Simulation summary

1. wurtzite GaN (No. 186), pair made of manganese on the gallium site and phosphorus on the nitrogen site, charge +1, spin 3/2, about Cs symmetry, nucleus: Ga with 4 N at 1.93 to 1.98 Å, 3.28 Å from the atom with the most spin, mean of 2 alike: DFT-HSE06 (remark: the isotropic part lacks core polarization) ⁶⁹Ga isotropic hyperfine coupling 28.8 MHz, Ga-69 dipolar hyperfine constant A_dip (A∥ = A_iso + 2A_dip) 1.68 MHz